{"compound": "reactant complex of the gas-phase abstraction MoHCp(CO)3 + OH → MoCp(CO)3 + H2O", "system": "doublet spin state", "method": "ωB97X-D3(BJ)", "entropy difference ΔS vs. free reactants (298 K, 1 bar) [J/(mol K)]": -119.5, "r_Mo–O (extra reactant–reactant bond) [Å]": 2.24, "Mo-O MBO (additional reactant–reactant bond)": 0.66, "Hirshfeld fragment charge (first reactant) [e]": 0.32, "net spin population (α − β) on the first reactant moiety": 0.82}
{"compound": "amorphous oxide of Ga and Zn in the atomic ratio 5:1", "system": "O atom (bonded to 3 Ga; 2.40 Å from the defect) at an O vacancy holding two H (charge 0; as two H on metals; the missing O was bonded to 3 Ga; nearest metals Ga at 1.6 Å, Ga at 2.0 Å, Ga at 2.1 Å, Ga at 3.5 Å and Ga at 3.5 Å)", "method": "DFT-r2SCAN", "remark": "not checked against measurements; a learned potential made the glass; with the core hole its sign may differ", "initial-state O 1s core-level binding energy shift relative to the O average in the defect-free film [eV]": -0.43, "initial-state O 1s core-level binding energy shift relative to the same atom in the defect-free structure [eV]": -0.12}